HSE06 hybrid DFT gives oxygen replacing fluorine (site 6 of 6) in a sheet of copper vanadium fluoride CuV2F12 (O doping level: 2.08%) a distance between the outermost atomic planes of 7.159 angstrom, a mean distance between the dopant and the closest atom of 1.715 angstrom and a per-atom area change ΔA/A_0 of -2.330 %.

HSE12s predicts that tin replacing magnesium (13-fold site) in Mg2Ga intermetallic [P-62c, No. 190] (Sn doping level: 8.33%) has an average DOS within approximately ±0.4 eV of the Fermi level of 0.292 states/eV per atom.

EAM (force field) gives WPd3 intermetallic [I4/mmm, No. 139] an atomic volume of 15.7 A^3/atom.

DFT (PBEsol) predicts that a (101)-oriented surface of vanadium molybdenum boride VMo2B2 [P4/mbm, No. 127] (film thickness 8.2 Å) has an average DOS within approximately ±0.2 eV of the Fermi level of 0.552 states/eV per atom.

PET-OMAD-S (machine-learned potential) predicts that Y3CuAg2 [P4/mmm] has an isotropic shear modulus μ (Hill approximation) of 29.30 GPa, a Young's modulus E in the Hill approximation of 77.09 GPa, an elastic tensor component C11 of 98.54 GPa, an elastic tensor component C12 of 53.35 GPa, an elastic tensor component C13 of 55.97 GPa and an elastic tensor component C33 of 98.77 GPa.

DFT (PBEsol) gives carbon replacing germanium (next to 3 Si and 1 Sn) in ordered Sn0.125Ge0.25Si0.625 [Pm, No. 6] (1 out of 8) a substitution energy E_sub of 1.44 eV.

vdW-DF3-opt2 gives a (0001)-oriented surface of hafnium indium nitride Hf6In2N [P-3m1, No. 164] (film thickness 10.2 Å) an average DOS within approximately ±0.2 eV of the Fermi level of 1.300 states/eV per atom.

DD-RSH-CAM predicts that the zirconium titanium platinum silicide ZrTiPt2Si2 [R3m, No. 160] has a theoretical largest gap near E_F of 1.551 eV and a theoretical HOMO-LUMO gap of 1.551 eV.

HISS+SOC gives CsSnFBr2 [P21/m] a theoretical energy gap of 3.86 eV.

HSE06+D3(BJ) gives Lu substituting for W in 2H-WS2 [P63/mmc] (1 in 8) (remark: doubtful: the cell isn't fully relaxed) a substitution energy E_sub of 1.50 eV.

DFT (PBEsol) predicts that the (100) surface of CaHf2Ir2 [I4/mmm] (6.6 Å film) has a surface energy γ of 1.75 J/m2.

optPBE-vdW predicts that TiRu6Al5 intermetallic [Cmmm, No. 65] (remark: doubtful: it includes the strain energy of another functional's geometry) has a formation energy of -0.69 eV/atom.

r2SCAN+D3(BJ) gives V2MoTe6 [C2/m] an atomic volume of 25.0 A^3/atom.

r2SCAN+rVV10 gives MoRu3Al2 [P4/mmm] an average DOS within approximately ±0.4 eV of the Fermi level of 0.579 states/eV per atom.

rev-vdW-DF2 predicts that a sheet of TiSe2 [P63/mmc] (1 layer) has a formation energy of -1.07 eV/atom.

r2SCAN meta-GGA gives a neutral oxygen vacancy in K3WO3F3 [R3, No. 146] (30-site supercell) a theoretical largest gap near E_F of 3.187 eV and a theoretical HOMO-LUMO gap of 1.526 eV. Experimentally, undoped K3WO3F3 (phase not stated) has a band gap of 4.3 eV (single crystal, inter-band transition energy).

HSE03 predicts that SrCaMg8Ge6 [I4/mmm] (remark: doubtful: it includes the strain energy of another functional's geometry) has an excess enthalpy over a mechanical mixture of P4/mmm SrMg4Ge3 and P4/mmm CaMg4Ge3 of 0.938 meV/atom.

HSE06 hybrid DFT gives a neutral copper vacancy in Ag7Cu intermetallic [Cmmm, No. 65] (32-atom simulation cell, Ag-rich chemical potentials) (remark: doubtful: it includes the strain energy of another functional's geometry) a defect formation enthalpy ΔH_f of 0.80 eV.

r2SCAN meta-GGA gives a (001)-oriented surface of rubidium mercury bromide RbHgBr3 [C2/m, No. 12] (film thickness 5.1 Å) a theoretical energy gap of 3.30 eV.

HISS gives PtS2Cl2 [C2/m, No. 12] a theoretical energy gap of 1.80 eV.

LAK predicts that Ta2MnOs intermetallic [P4/mmm, No. 123] has an average DOS within approximately ±0.4 eV of the Fermi level of 0.561 states/eV per atom and a largest local magnetic moment (spin contribution) of 0.000 μ_B.

HISS gives a neutral selenium vacancy in a sheet of PtSe2Br2 (20-site supercell) (remark: doubtful) an electron affinity χ of 6.35 eV.

DFT-LDA gives mercury replacing indium in indium niobium oxide InNbO4 [P2/c, No. 13] (1 out of 4) (remark: doubtful: the moment doesn't fit the electron count, so bands are partly filled on this k-mesh) a cell spin magnetic moment of 0.721 μ_B and a largest local magnetic moment (spin contribution) of 0.126 μ_B.

DFT (PBEsol) predicts that CaMg2CdTe2Se2 [I4/mmm, No. 139] has a formation energy of -1.01 eV/atom.

r2SCAN meta-GGA predicts that Cu substituting for Mn (next to 3 Mn, 12 Ni and 1 Sc) in ScMn3Ni8 [P3m1] (1 in 9) has an average DOS within approximately ±0.4 eV of the Fermi level of 0.784 states/eV per atom, a DOS spin polarization near E_F of -50.06 %, a cell spin magnetic moment of 44.05 μ_B and a largest local magnetic moment (spin contribution) of 4.029 μ_B.

r2SCAN meta-GGA predicts that the rubidium lead bromide Rb4PbBr6 [R-3c, No. 167] has a theoretical largest gap near E_F of 4.351 eV and a theoretical HOMO-LUMO gap of 4.351 eV.

vdW-DF2 predicts that a film, in (110) orientation, of FeCo5Al4 intermetallic (thickness t ≈ 8 Å) has an electron work function of 5.06 eV.

DFT (PBEsol) gives Pd substituting for Si in Zr2Si [I4/mcm] (1 in 8) an average DOS within approximately ±0.4 eV of the Fermi level of 0.735 states/eV per atom.

HSE06 hybrid DFT predicts that the (100) surface of YMn2PN [Cmcm] (3.6 Å film) has a largest local magnetic moment (spin contribution) of 3.994 μ_B.

DFT (PBEsol) gives a (100)-oriented surface of VPt2Pd6 intermetallic [Fmmm, No. 69] (film thickness 3.8 Å) an electron work function of 5.15 eV.

MACE-MPA-0 (machine-learned potential) gives gallium replacing tin in chalcopyrite ZnSnAs2 [I-42d, No. 122] (1 out of 8) a substitution energy E_sub of -0.32 eV.

r2SCAN meta-GGA predicts that the hafnium nickel platinum silicide Hf4NiPtSi6 [Fmm2, No. 42] has an average DOS within approximately ±0.4 eV of the Fermi level of 0.270 states/eV per atom and an excess enthalpy over a mechanical mixture of Fmmm Hf2NiSi3 and Fmmm Hf2PtSi3 of 2.787 meV/atom.